Simulation summary

OFR2 predicts that Bi2SnIn2Ca (Pmc21) has an electronic DOS in a window of about ±0.4 eV centered on the Fermi energy of 0.433 states/eV per atom.
r2SCAN gives Li substituting for Pd in Sr2PdSn3 (Fmmm) (1 in 4) a unit-cell edge length a of 9.439 angstrom, a unit-cell edge length b of 9.387 angstrom, a length of lattice vector c of 16.36 angstrom, an average of the 3 shortest interatomic distances from the doping site of 2.653 angstrom and a volume change per atom of 0.468 %.